According to MACE-MPA-0 (machine-learned potential), SnHfO3 (R3m) has an elastic constant C44 of 47.12 GPa, a Poisson's ratio (Hill average) of 0.311, a longitudinal speed of sound in a polycrystal of 5.062 km/s, a transverse speed of sound in a polycrystal of 2.653 km/s and an elastic Debye temperature of 359.1 K.
At the DFT (PBEsol) level, MgSnS3 (Pnma) shows a formation energy of -0.72 eV/atom.
According to r2SCAN meta-GGA, In3P2 (R-3m) has a calculated band gap of 0.00 eV.
According to rVV10, H6O2ICl (R3m) has a volume of 13.8 Å³/atom.
According to vdW-DF2, VAu5 (P2/m) (+1.5% biaxial strain in (001), no Poisson relaxation) has a density of states within about 0.4 eV of the Fermi level of 0.663 states/eV per atom and a largest spin moment on one atom of 2.357 μB.
According to HSE06 hybrid DFT, Hf3NbRu2Zn2 (I4mm) has a bulk modulus of 164 GPa.
According to DFT (PBEsol), CaCdSe2 (P4/mmm) (remark: without LO-TO splitting) has a highest zone-center phonon of 218 cm-1.
At the PBEsol+D3 level, 4H-tin(IV) sulfide (P63mc) (+5.4% [0001]/[1-100] shear strain) shows an energy relative to the unstrained cell of 2.451 meV/atom and a shear stress of 0.572 GPa.
According to rMS-RPBEl, Ni2WCu (P4/mmm) has a density of states within about 0.2 eV of the Fermi level of 0.561 states/eV per atom and a mean Fermi velocity of 4.251 10⁵ m/s.
At the DFT (PBEsol) level, Y3AgO6 (P2/m) shows a formation energy of -2.75 eV/atom.
At the r2SCAN+D3(BJ)-ATM level, InAl4SbAs4 (Imm2) (+1.5% biaxial strain in the (001) plane) shows a mean electronic relative permittivity of 9.463 and a long-wavelength refractive index (mean over directions) of 3.076.
According to PBEsol+SOC, Fe2Co2Al (R-3m) has a density of states within about 0.2 eV of the Fermi level of 0.543 states/eV per atom, a largest spin moment on one atom of 2.505 μB and a largest orbital moment on one atom, in size of 0.057 μB.
At the r2SCAN meta-GGA level, Cd2SeTe (P-4m2) (remark: doubtful) shows a static dielectric constant of 10.6.
At the r2SCAN meta-GGA level, ordered Mg0.25Zn0.75Te (P-4m2) (remark: without LO-TO splitting) shows a highest zone-center phonon of 293 cm-1.
At the optB88-vdW level, indium gallium zinc oxide (InGaZnO4) (R3m) (under uniaxial strain of -1.5% in the [11-20] direction) shows a volume of 12.2 Å³/atom.
At the DFT-LDA level, Zr2Si2TeSe (P4mm) shows a density of states within about 0.4 eV of the Fermi level of 0.215 states/eV per atom.
At the AM05 level, V2TaSn (Cmcm) (cell parameters taken from Ti2TaSn) shows a density of states within about 0.2 eV of the Fermi level of 0.991 states/eV per atom.
At the AM05 level, Ga3PO7 (R3m) (on the lattice of Al3PO7) shows a calculated smallest direct gap of 4.390 eV.
According to r2SCAN meta-GGA, ordered Sn0.4Ge0.6 (Imma) has a formation energy of 0.06 eV/atom.
At the HISS level, LuInV2O8 (I-4m2) shows a calculated band gap of 5.21 eV.
According to BEEF-vdW, BeMgSn2As4 (I-42m) (remark: without LO-TO splitting) has a highest zone-center phonon of 469 cm-1.
According to HSE06 hybrid DFT, HfRuC (P-62m) has a calculated band gap of 0.00 eV.
According to r2SCAN meta-GGA, HfNbO4 (I-4m2) has a volume of 13.6 Å³/atom.
At the HSE06 hybrid DFT level, Sc6Ga2N (Fm-3m) (+0.5% biaxial strain in the (001) plane) shows a calculated band gap of 0.00 eV.